First-principles data

r²SCAN+rVV10 run on slab model of the orthorhombic Pca21 HfO2 (110) surface (free-standing, 8 cation layers), polar axis c, with 1 HCl taken up on each face per 36 Å² cell (remark: not checked against measurements) finished: cation layer 1–2 spacing (surface layer = 1, avg. of both sides) = 1.445 Å, cation layer 2–3 spacing (surface layer = 1, avg. of both sides) = 2.117 Å, cation layer 3–4 spacing (surface layer = 1, avg. of both sides) = 1.539 Å, cation layer 4–5 spacing (surface layer = 1, avg. of both sides) = 2.071 Å
HSE06 on r²SCAN geometries run on single interstitial Sb atom in a-Al2O3, charge +1, mean over cells (remark: not checked against measurements; a learned potential made the glass; a lower path may be missing) finished: barrier to diffuse 10 Å from its lowest-energy site = 4.53 eV
rev-vdW-DF2//r²SCAN+rVV10 run on bare Mo(110), reaction MoCl5 → MoCl4* + Cl* at a full inhibitor layer of butylphosphonic acid (bound by BuPO3H2 → PC4H10O3* + ½ H2; 5.9 per nm²), 1.54 nm² cell (remark: not checked against measurements; from a constrained structure, not a true saddle) finished: transition-state energy relative to the separated reactants = 6.64 eV
harmonic transition-state theory on rev-vdW-DF2 run on elementary step Ti(CH3)Cl2* → TiCl2* + CH3* over the Si termination of C49-TiSi2(021) indexed with a < c < b (remark: this method missed its lab check on barriers; the surface itself rearranges) finished: log10(k_1/s⁻¹), forward step, T = 200 °C = 10.7, log10(k_1/s⁻¹), forward step, T = 300 °C = 11.1, log10(k_1/s⁻¹), forward step, T = 400 °C = 11.4
ωB97M-V/SMD//B3LYP-D4 with no outer waters run on [Sn(NO3)(OH)3(H2O)2] in aqueous solution, octahedral, singlet, ligand bound by 1 O; ligand, in any protonation state: nitrate finished: IAO-derived charge on the tin atom = 1.97 e, IAO charge on the NO3 ligand = -0.72 e, average net charge per OH⁻ ligand from IAO population analysis = -0.55 e, average IAO charge per water ligand = 0.19 e, intrinsic atomic orbital (IAO) charge of the most positive hydrogen = 0.449 e
HSE06 + Boltzmann transport with a constant relaxation time run on Rh2Ge in Pnma, no. 62, r2SCAN structure, axes b < a < c (remark: the same calculation in r2SCAN missed its lab check on Hall coefficients for a constant mean free path) finished: normal Hall coefficient at 295 K (low field along a, negative for n-type conduction) = 2.03 ×10⁻¹⁰ m³/C, ordinary R_H at 295 K (H ∥ b, low-field limit, negative if electron-like) = 0.462 ×10⁻¹⁰ m³/C, 295 K low-field ordinary Hall coefficient (B along c, electrons negative, holes positive) = -4.89 ×10⁻¹⁰ m³/C, 295 K ordinary Hall coeff. (low field, avg. over directions, − for electrons, + for holes) = -0.800 ×10⁻¹⁰ m³/C
r²SCAN+rVV10 run on Sb/1H-WSe2 free-standing monolayer with two adjacent top-face Se monovacancies (one Sb atom), where it lands from above, in a periodic sheet of 79 atoms finished: highest occupied molecular orbital (HOMO) energy with respect to the vacuum on the atom's side of the sheet = -5.33 eV, LUMO level, with the atom-side vacuum level as zero = -5.06 eV
PBE0-D3(BJ)/SMD//B3LYP-D4 with no outer waters run on substitution of C3H3N2⁻ for H2O in aqueous [Ga(H2O)6]³⁺ to form [Ga(C3H4N2)(OH)(H2O)4]²⁺, ligand, in any protonation state: imidazole (remark: the same calculation in ωB97M-V/SMD missed its lab check; the method's mean absolute error on like measurements is 8.8 log units) finished: log stability constant (log₁₀ K) at 25 °C = 27.7
r2SCAN meta-GGA run on TiPtSi in Pnma, r2SCAN structure, axes b < a < c finished: ρ₀λ product along a (constant mean free path approximation) = 131 ×10⁻¹⁶ Ω m², b-axis ρ₀λ figure of merit in the constant-mean-free-path approximation = 77.8 ×10⁻¹⁶ Ω m², (ρ₀λ)_c, constant mean free path = 93.1 ×10⁻¹⁶ Ω m², resistivity × mean free path (constant MFP, based on direction-averaged conductivity) = 96.1 ×10⁻¹⁶ Ω m²
r²SCAN ΔSCF on r²SCAN+rVV10 geometries run on bare W(110), Ti atom (in C6H18N3Ti; bonded to 3 N, and to 2 W of the surface) of the adsorbed product of the step Ti(NMe2)4 → Ti(NMe2)3* + NMe2*, coverage 0.88 per nm² (remark: not checked against measurements; the product may have lower forms; less sure for a transition metal in a compound) finished: core-level Ti 2p3/2 binding-energy shift (relative to Ti bonded to 4 N in gaseous Ti(NMe2)4, after adding the adsorbate-free surface's work function) = -1.33 eV, initial-state part of the Ti 2p3/2 shift (relative to Ti bonded to 4 N in gaseous Ti(NMe2)4, after adding the adsorbate-free surface's work function) = 1.56 eV, final-state (screening) part of the Ti 2p3/2 shift (relative to Ti bonded to 4 N in gaseous Ti(NMe2)4, after adding the adsorbate-free surface's work function) = -2.89 eV
r2SCAN meta-GGA run on wz-Al0.67Sc0.33N with a cation-site In concentration of 12.5%, stress-free, one quasi-random Al26Sc16In6N48 cell (remark: the same calculation in r2SCAN+rVV10 missed its lab check) finished: k_t^2 = 16.9 %
HISS run on N dangling bond (backed by two Si) near the interface of Si3N4 on Si(001), 0.0 Å into the Si from interface 2, total charge +1, reaction: among the atoms of N-H + H in a bond of the channel, a step that breaks Si-H and Si-H and forms Si-Si and N-H (remark: one path at one site in one model; the reactants have a lower arrangement; the same calculation in HSE06 missed its lab check) finished: total-energy change from initial to final state = -1.85 eV
optB86b-vdW run on WS2(1L)/Al2Se3(1L) stack (polar Al2Se3, α-In2Se3 prototype), 2×2 on √3×√3 cells, rotated by 30°, the polar layer strained to fit, as the polar layer's dipole switches from away from WS2 to toward it (remark: not checked against measurements) finished: total-energy change per area, ΔE_tot/A = 0.29 meV Å⁻², change in the vacuum electrostatic potential offset V_top − V_bottom = 3.578 V, shift in mean atomic-site electrostatic potential of WS2 with respect to that of the polar layer = 1.769 V
r2SCAN meta-GGA run on low quartz (SiO2), F–As complex (F_O–As_Si), charge 0 (remark: such values missed their lab check) finished: initial-state ΔE_B(Si 2p), defective minus perfect crystal, for a single atom 3.3 Å from the defect centre (lower signed value of 2 site types there) = -0.18 eV, initial-state Si 2p core-level binding energy shift relative to the pristine crystal for an atom 3.3 Å from the defect center (higher value of 2 inequivalent site types at that distance) = -0.11 eV, ΔE_B(O 1s) w.r.t. perfect bulk (initial-state approx., 1 atom, 3.5 Å from defect center) = -0.13 eV, ΔE_B(O 1s) w.r.t. perfect bulk (initial-state approx., 1 atom, 3.7 Å from defect center) = 0.08 eV, ΔE_B(O 1s) w.r.t. perfect bulk (initial-state approx., 1 atom, 3.8 Å from defect center) = -0.25 eV, ΔE_B(O 1s) w.r.t. perfect bulk (initial-state approx., 1 atom, 3.9 Å from defect center) = -0.02 eV
HSE06 ΔSCF run on Si4O5N2/Si(001) interface, Si atom (bonded to 1 O at 1.64 Å, 1 N at 1.74 Å and 2 Si at 2.37 to 2.38 Å; 1.4 Å from the defect's centre; 1.1 Å into the amorphous Si4O5N2 from the interface) at an O vacancy (charge 0; 1.3 Å into the amorphous Si4O5N2 from the interface) in a stack (remark: atoms' shifts narrowly missed their lab check; one small model of the interface; the frozen core made Si's shifts 12% too large in test molecules; includes this model's interface dipole) finished: BE(Si 2p) − mean BE(Si 2p inside defect-free Si) = 1.32 eV
PBEsol + defect scattering theory run on CuAl in C2/m, no. 12, substitutional Mg impurity at the Al site, the 4i Al site whose nearest neighbor is Cu at 2.50 Å, cell with β = 125° (remark: not checked against measurements) finished: average residual resistivity per at.% over crystal directions, dilute limit = 1.41 μΩ cm per at.%
r²SCAN+rVV10//rev-vdW-DF2 run on the reaction SiHF2* → SiHF* + F* on Rh(111) (remark: the same calculation in rev-vdW-DF2 missed its lab check; the slab's lower magnetic state isn't used) finished: activation energy from the adsorbed reactant = 1.23 eV
optB88-vdW//rev-vdW-DF2 run on the reaction SiH2N(C(CH3)(NCH3))(CH3)* → Me-amd* + SiH2* on Sc/Si-terminated ScSi(010) (axes c < a < b), Me-amd: N,N'-dimethylacetamidinate (remark: not checked against measurements; the program warned about an electronic state) finished: energy of reaction with all species adsorbed separately = -0.85 eV
r2SCAN meta-GGA run on Ag in Fm-3m, no. 225, self-supporting film (orientation (111), thickness 4.98 nm), 21 atomic layers, 300 K, current along [10-1], by projection on atomic spheres finished: proportion of conductance from surface states in the ballistic limit (weight within 5 Å of the surface exceeding 75%) = 0.0 %
r²SCAN+rVV10 run on single Li atom on freestanding monolayer 1H-MoS2 with one Mo and three adjacent S atoms removed from the upper face, at the transition state for passing through finished: height above the mid-plane of the sheet = -0.75 Å, q_Bader(Li) = 0.86 e, Hirshfeld magnetic moment of Li = 0.03 μ_B, total spin magnetic moment = 1 μ_B, shortest Li-S distance = 2.20 Å, shortest Li-Mo distance = 2.96 Å
r2SCAN meta-GGA run on amorphous In-Ga-Zn oxide (In:Ga:Zn = 2:2:1), In atom (bonded to 6 O and 1 H; to 6 O without the defect; 2.08 Å from the defect) at interstitial H (charge -1; as H on metal; nearest metals Zn at 1.9 Å, In at 1.9 Å, In at 2.1 Å, In at 3.2 Å and In at 3.3 Å) (remark: such values missed their lab check, which had only other elements; a learned potential made the glass; usually not the lowest form at this charge; the sign means little, as η is near 1) finished: ¹¹⁵In nuclear quadrupole coupling constant (C_Q) = -126 MHz, asymmetry η_Q of the quadrupole coupling tensor = 0.91
ωB97M-V/SMD//B3LYP-D4 run on the third transition state in the aqueous cleavage of the Si-O bond of Si(OH)2F-OSi(OH)3 (a cluster model of SiO2) by H2O2 (keeping its O-O bond), 3 further explicit waters, etchant at 1 mol/L, associative path; at this point: Si-O breaks finished: WBI(Si–O_leaving) = 0.21, IAO charge on the central Si atom = 1.96 e, IAO charge on the leaving O = -0.88 e
scalar-relativistic r²SCAN run on an isolated pair of neutral Mn and Au atoms, lowest electronic state found, relative to the separate atoms (remark: not checked against measurements) finished: two-body interaction energy at 0.7 Å separation = 743.0 eV, two-body interaction energy at 0.8 Å separation = 426.8 eV, two-body interaction energy at 0.9 Å separation = 255.2 eV, two-body interaction energy at 1 Å separation = 157.0 eV, two-body interaction energy at 1.1 Å separation = 98.80 eV, two-body interaction energy at 1.2 Å separation = 63.57 eV
ωB97X-D3(BJ) run on the reactant complex of the gas-phase ligand exchange MoO2Cl2 + SiH3N(CH3)2 → MoO2(N(CH3)2)Cl + SiH3Cl, singlet finished: silicon–chlorine distance for the bond that the reaction forms = 3.10 Å, Mayer bond order (MBO) of the Si–Cl bond created during the reaction = 0.07
r²SCAN+rVV10 run on Si(110) with adsorbed H covering the rest of the surface, band of the antisymmetric Si-Cl stretch of Cl bonded to Si (one mode per cell) at the reacting site after the step SiH2Cl2(g) → SiHCl2* + H* (at two bonded surface atoms (bare Ge and bare Ge)), 1.3 nm² cell (remark: the product may have lower forms) finished: average interatomic distance in the bonds that stretch = 2.055 Å, longitudinal interatomic force constant (Cartesian IFC) of the bond = 14.4 eV/Å²
HSE06 on r²SCAN geometries run on amorphous indium-zinc oxide (1:2 In:Zn), Zn atom (bonded to 4 O; 3.94 Å from the defect) (the lower in coupling of 2 such) at an O vacancy holding two H (charge +2; as one H on metal and a hydroxyl; the missing O was bonded to 2 In and 2 Zn; nearest metals Zn at 2.0 Å, In at 2.1 Å, In at 2.6 Å, Zn at 3.0 Å and Zn at 3.0 Å) (remark: such values missed their lab check; a learned potential made the glass) finished: ⁶⁷Zn quadrupolar coupling constant C_Q = 28.5 MHz
r2SCAN meta-GGA run on hexagonal La2O3 in P-3m1, no. 164, La vacancy, net spin 1 μB at charge 0 and 0 μB at charge -1, in a metastable form at charge -1 (remark: the same atoms are lower as another defect; such energies were too low in their lab check) finished: vertical optical emission energy, conduction band to defect, charge 0 before capture = 2.55 eV
r2SCAN meta-GGA run on non-crystalline Ga2O3, Ga atom (bonded to 5 O; 3.90 Å from the defect) at an O vacancy (charge 0; the missing O was bonded to 2 Ga; nearest metals Ga at 1.3 Å, Ga at 1.6 Å, Ga at 3.0 Å, Ga at 3.5 Å and Ga at 3.7 Å) (remark: such values missed their lab check; a learned potential made the glass; includes a lasting rearrangement of the glass) finished: ⁷¹Ga C_Q = -18.9 MHz, asymmetry η_Q of the quadrupole coupling tensor = 0.09
harmonic transition-state theory on r²SCAN+rVV10//rev-vdW-DF2 run on reaction RuO4* → RuO3* + O* on Al-terminated RuAl(100) precovered with 2.8 CH3 per nm², 1.07 nm² cell (remark: the same calculation in rev-vdW-DF2 missed its lab check on clean surfaces' barriers; the barrier may be too high, as the path starts above the reactants' lowest state; may be too fast, as any rise to the separated fragments isn't counted) finished: decadic logarithm of the reactive sticking coefficient at 300 °C in the absence of blocking by the layer = 0.0
RPBE + defect scattering theory run on ZrAl in Cmcm, interstitial O (remark: not checked against measurements) finished: average residual resistivity per at.% over crystal directions, dilute limit = 18.4 μΩ cm per at.%
HSE06 + Boltzmann transport with a constant relaxation time run on IrSn4 in I41/acd, no. 142, r2SCAN structure (remark: the same calculation in r2SCAN missed its lab check on Hall coefficients for a constant mean free path) finished: normal Hall coefficient at 295 K (low field along a, negative for n-type conduction) = 5.83 ×10⁻¹⁰ m³/C, 295 K low-field ordinary Hall coefficient (B along c, electrons negative, holes positive) = 7.15 ×10⁻¹⁰ m³/C, 295 K ordinary Hall coeff. (low field, avg. over directions, − for electrons, + for holes) = 6.27 ×10⁻¹⁰ m³/C
r2SCAN meta-GGA run on InGaZnO4 (amorphous, quench rate = 3 K/ps), O atom (bonded to 1 In, 1 Ga and 2 Zn; 2.82 Å from the defect) at an O vacancy (charge 0; the missing O was bonded to 2 Ga and 1 Zn; nearest metals Ga at 1.4 Å, Zn at 1.4 Å, Ga at 2.1 Å, Zn at 3.5 Å and Zn at 3.6 Å) (remark: such values missed their lab check; a learned potential made the glass; the sign means little, as η is near 1) finished: C_Q(¹⁷O) = 1.82 MHz, asymmetry η_Q of the quadrupole coupling tensor = 0.92